Simulation summary

According to HSE06, Ba2GeSe4 (space group P21/m) has a calculated band gap Eg of 2.41 eV. At the r2SCAN level, InGeSe (space group R-3m, no. 166) shows a volume per atom of 28.2 Å³/atom. According to r2SCAN, Sc11Ge10 (space group I4/mmm, no. 139) has a compression modulus of 92 GPa. At the r2SCAN level, a Ni2Ga2Ge(10-10) slab (space group P-3m1, no. 164) (no spin) shows a work function Φ of 4.74 eV. According to r2SCAN+rVV10, Bi2Sn2Se5 (space group P-3m1, no. 164) has a net spin moment of 0.00 μB per atom. According to r2SCAN, Ba7SrCu16O16 (space group I-42m, no. 121) has a Debye velocity vD of 2.20 km/s, a maximum sound velocity over all directions of 5.23 km/s, a lowest elastic wave velocity along any direction of 1.68 km/s, a characteristic acoustic impedance of the polycrystalline material of 25.3 MRayl and a Cahill minimum thermal conductivity κ_min at 300 K of 0.67 W/mK. At the r2SCAN+U level, Mn3WO6 (space group R-3, no. 148) shows a calculated minimum direct band gap of 2.04 eV and a calculated band-gap energy (incl. SOC) of 1.78 eV. According to r2SCAN+D4, Si2Te (space group P-1, no. 2) has a calculated difference between the minimum direct gap and the fundamental band gap of the freestanding monolayer of 0.31 eV, an isolated-layer ionization energy IE (work function if metallic) of 4.73 eV, a vacuum level difference across the freestanding monolayer of 0.00 eV, a calculated Eg(monolayer) − Eg(bulk) of 0.65 eV and an isolated-layer net areal moment density m/A of 0 μB per nm². According to r2SCAN, interstitial Ga in Ti3Se (space group Cmcm) (remark: with one Se atom pushed out of its site) has a V(host + one Ga atom) − V(host) of 24.1 Å³. According to r2SCAN, Ti2NiAl (space group I4/mmm, no. 139) has a maximum on-site magnetic moment of 0.66 μ_B, a saturation magnetization of 0.00 T, a magnitude of the spin polarization at the Fermi level of 0.00 % and a ferromagnetic stabilization energy relative to the lowest competing magnetic order of -22 meV per magnetic atom. At the HSE06+D3 level, CdGa4P4S (space group Cm, no. 8) shows a net spin moment of 0.00 μB per atom. According to the study of adsorption in HSE06+D4 (starting from r2SCAN+rVV10's structures), a Rb3GeTe3(010) slab (space group C2/c, no. 15) has an adsorption energy E_ads of CO calculated using HSE06 with the D4 dispersion correction of -0.27 eV. According to r2SCAN, ScSi3 (space group Cmcm) has a mean formation energy of a set of vacancies of 1.71 eV. At the r2SCAN+rVV10 level, ThGeTe (space group I4/mmm, no. 139) shows a compression modulus of 82 GPa. At the HSE06 level, Ga8CrTa7F48 (space group P1, no. 1) shows a calculated band gap Eg of 2.33 eV. At the r2SCAN+rVV10 level, C6H14O4N4S (space group C2/c, no. 15) shows a net spin moment of 0.00 μB per atom. According to r2SCAN, Sc2OsRh (space group Fm-3m, no. 225) has a compression modulus of 163 GPa. At the r2SCAN+rVV10 level, Zn4TeSe3 (space group R3m, no. 160) shows a compression modulus of 63 GPa. According to the study of a defect (r2SCAN, against HSE06's band edges), N vacancy in MgZrN2 (space group I41/amd) has a defect formation energy (DFE) with EF at the center of the band gap, under defect-favoring growth conditions of -0.64 eV. According to r2SCAN, a Zn2Ti3O8(10-10) slab (space group P6_3mc, no. 186) has a surface formation energy of 1.16 J/m^2. At the r2SCAN level, Li2FeGaO4 (space group P2/m, no. 10) shows a net spin moment of 0.00 μB per atom. According to r2SCAN, AcMg6Zn4 (space group P-6m2, no. 187) has a calculated band gap Eg of 0.00 eV. According to r2SCANh, Be8Cd7ZnSn16P32 (space group P-4, no. 81) has a calculated band-gap energy (incl. SOC) of 1.69 eV, a crystallographic density Dx of 4.45 g cm⁻³ and an energy relative to the most stable decomposition products of 28 meV per atom. At the r2SCAN level, the (10-10) surface of HfVN2 (space group P63/mmc) shows a surface formation energy of 1.54 J/m^2.